DFT results

CoVAl (space group I4mm)
functional: MACE-MPA-0 (machine-learned potential)
elastic constant C44: 116.7 GPa
Poisson's ratio (Hill average): 0.287
longitudinal speed of sound in a polycrystal: 6.676 km/s
transverse speed of sound in a polycrystal: 3.651 km/s
elastic Debye temperature: 523.2 K

tetragonal Pd₈Ag intermetallic (space group No. 139)
functional: EAM (force field)
elastic constant C44: 66.66 GPa
Poisson's ratio (Hill average): 0.384
longitudinal speed of sound in a polycrystal: 4.539 km/s
transverse speed of sound in a polycrystal: 1.968 km/s
elastic Debye temperature: 268.8 K

tetragonal Co₃PtNi₂ intermetallic (space group No. 141)
functional: PET-OMat-S (machine-learned potential)
elastic constant C44: 135.3 GPa
Poisson's ratio (Hill average): 0.265
longitudinal speed of sound in a polycrystal: 5.038 km/s
transverse speed of sound in a polycrystal: 2.848 km/s
elastic Debye temperature: 415.3 K

TiMoAlC (space group P-3m1)
functional: PET-OMat-S (machine-learned potential)
elastic constant C44: 119.2 GPa
Poisson's ratio (Hill average): 0.209
longitudinal speed of sound in a polycrystal: 7.455 km/s
transverse speed of sound in a polycrystal: 4.521 km/s
elastic Debye temperature: 622.2 K